A Cd substitutional on Ga (Cd(Ga)) (5-fold site) in tetragonal CaNiGa6 (space group P4/mmm, tetragonal) (1 out of 24) was studied in PET-OMat-S (machine-learned potential), where its substitution energy E_sub equals 0.5 eV.
Within PBEsol, an As substitutional on P (As(P)) in orthorhombic Ag2PO4 (space group Fddd, orthorhombic) (1 out of 6) is found to have a substitution energy E_sub of 3.8 eV.
A La substitutional on Y (La(Y)) in tetragonal YFeSi (space group P4/nmm, tetragonal) (1 out of 8) was studied in OFR2 (remark: doubtful: it includes the strain energy of another functional's geometry), where its substitution energy E_sub equals 0.3 eV.
Within PBEsol, a Hg substitutional on Ag (Hg(Ag)) in rhombohedral CsRb2Ag3Bi2 (space group R-3m, rhombohedral) (1 out of 12) (remark: doubtful: the k-mesh, or the interpolation on it, may be too coarse) is found to have a substitution energy E_sub of 0.1 eV.
A P substitutional on S (P(S)) (site 3 of 3) in monoclinic Ta2WS5Se (space group Cm, monoclinic) (1 out of 20) was studied in HSE06+D3(BJ), where its substitution energy E_sub equals 2.2 eV.
Within PET-OMat-S (machine-learned potential), a Sn substitutional on P (Sn(P)) (next to 3 Al and 1 Ga) in triclinic Ga2AlPSb2 (space group P1, triclinic) (1 out of 6) is found to have a substitution energy E_sub of 1.2 eV.
Within r2SCAN+SOC, a Ta substitutional on Nb (Ta(Nb)) in tetragonal YNb2Al4 (space group I4/mmm, tetragonal) (1 out of 8) (remark: doubtful: it includes the strain energy of another functional's geometry) is found to have a substitution energy E_sub of 0.2 eV.
A Si substitutional on As (Si(As)) (site 2 of 4) in monoclinic In6NPAs4 (space group Pm, monoclinic) (1 out of 8) was studied in r²SCAN, where its substitution energy E_sub equals 1.7 eV.